{"compound": "Hf2NiTi", "space_group": "P4/mmm", "system": "(110) surface plane, t_film = 4.4 Å", "method": "GGA-PBEsol", "vacuum work function [eV]": 3.93}
{"compound": "Nb2Ti3", "space_group": "I4/mmm", "system": "(001) surface plane, t_film = 21.8 Å", "method": "rev-vdW-DF2", "vacuum work function [eV]": 3.59}
{"compound": "beta-molybdenum digermanide", "space_group": "I4/mmm", "system": "(100) surface plane, t_film = 6.6 Å", "method": "r2SCAN+SOC", "vacuum work function [eV]": 4.69}
{"compound": "Ge3Pd2Sc2", "space_group": "Cmcm", "system": "(010) surface plane, t_film = 8.8 Å", "method": "MVS", "vacuum work function [eV]": 4.63}
{"compound": "BRh2", "space_group": "Pnma", "system": "(010) surface plane, t_film = 7.5 Å", "method": "vdW-DF-cx", "vacuum work function [eV]": 5.07}
{"compound": "Nb4B2SnGe", "space_group": "P-6m2", "system": "(11-20) surface, 4.9 Å film", "method": "HSE", "vacuum work function [eV]": 3.90}
{"compound": "InTi5", "system": "(010)-oriented film, ca. 12 Å thick", "method": "rMS-RPBEl", "vacuum work function [eV]": 3.70}
{"compound": "Cu2PdY4Zn", "space_group": "R-3m", "system": "(11-20) surface plane, t_film = 12.2 Å", "method": "r2SCAN+rVV10", "vacuum work function [eV]": 3.42}